First-principles data

formula & space group & case & functional & remark & result \\
\hline
WSSe-on-WSe2 heterobilayer in AbA BaB registry (S-W-Se with S at the interface) & - & sites lettered from the bottom, anions in capitals, strained to a common lattice & rev-vdW-DF2 & not checked against measurements & change in electrostatic potential from the bottom vacuum to the top vacuum 635.9 mV; interlayer shear mode (SM) frequency for rigid layers 15.9 cm^-1; interlayer breathing frequency ωLB in the rigid-layer model 28.1 cm^-1 \\
the gas-phase dissociative electron attachment e⁻ + HfF(OH)3 → HfF(OH)2 + OH⁻ & - & - & ωB97M-V//ωB97X-D3(BJ) & not checked against measurements & thermodynamic threshold energy at 0 K 4.01 eV \\
aqueous cleavage of the Si-O bond of Si(CH2NH2)(OH)2-OSiH3 (a cluster model of a low-k film or a silane's monolayer) by HF with H3O⁺ & - & 3 further explicit waters, etchant at 1 mol/L, its parts already together, associative path & LC-ωPBE-D3(BJ)/SMD//B3LYP-D4 & this method missed its lab check & overall free-energy barrier ΔG‡ (25 °C, largest climb from the reactants or any earlier minimum) 22.2 kJ/mol; log10 k (Eyring, per bond, k in s⁻¹, 25 °C, 1 M preassociated etchant) 8.9 \\
a-Ta2O5 slab with 4.7 surface OH per nm² & - & reaction [C2H5O]* + Ru(tmm)(CO)3 → [C2H5O]Ru(tmm)(CO)2* + CO (Ru(tmm)(CO)3 = tricarbonyl(trimethylenemethane)ruthenium) at a full inhibitor layer of ethanol (bound by EtOH + OH* → C2H5O* + H2O; 4.7 per nm²), 1.27 nm² cell, gas at 10 Pa & transition-state theory on optB88-vdW//r2SCAN+rVV10 & not checked against measurements; from a constrained structure, not a true saddle; one patch of a glass that a learned potential made; the slab has a lower form; the true top may be higher; with estimated vibrations & common logarithm of the net per-site reaction rate in s⁻¹ at 150 °C, competition from other reactions ignored -18.7; common logarithm of the net per-site reaction rate in s⁻¹ at 250 °C, competition from other reactions ignored -15.3; common logarithm of the net per-site reaction rate in s⁻¹ at 350 °C, competition from other reactions ignored -13.0 \\
Al(111) with 8.2 H/nm² on the terrace & - & etch step *AlH2 + *H → AlH3(g) (the Al is an adatom, and takes H from the terrace), 1.10 nm² cell & r2SCAN+rVV10 & other bonds change too & interatomic Al-H distance in the activated complex (bond made by the reaction) 2.67 Å; Al-H distance at the transition state, a bond that the reaction breaks, shorter of two 1.62 Å; Al-H distance at the transition state, a bond that the reaction breaks, longer of two 3.49 Å; lower bound on the imaginary frequency of the transition state 197 cm^-1 \\
Mo(110) (clean surface) & - & reaction MoO2Cl2 → MoO2Cl* + Cl* at a full inhibitor layer of HCOOH (bound by HCOOH → CHO2* + ½ H2; 7.2 per nm²), 1.54 nm² cell & r2SCAN+rVV10 & not checked against measurements & reaction energy to the adsorbed products, relative to the separated reactants 0.51 eV \\
CO(ad) → C(ad) + O(ad) on Ru(10-15) (CO precoverage: 8.9 nm⁻²) & - & 1.35 nm² cell & harmonic transition-state theory on optB88-vdW//rev-vdW-DF2 & the same calculation in rev-vdW-DF2 missed its lab check on clean surfaces' barriers; the layer rearranges into a higher form than its reference, and a lower one may exist; the search may have missed a lower arrangement of the layer & log10 of the rate constant of the forward reaction in s⁻¹ at 200 °C 1.0; log10 of the rate constant of the forward reaction in s⁻¹ at 300 °C 3.0; log10 of the rate constant of the forward reaction in s⁻¹ at 400 °C 4.5; log10(k_rev/s⁻¹) at 300 °C, per site at unit coverages 4.2 \\
ScNi2Ga & Fm-3m & - & r2SCAN + Boltzmann transport with electron-phonon scattering & this method missed its lab check & phonon contribution to the electrical resistivity at 295 K 21.6 μΩ-cm; λ_mfp at 295 K, from ρλ/ρe-ph 4.03 nm \\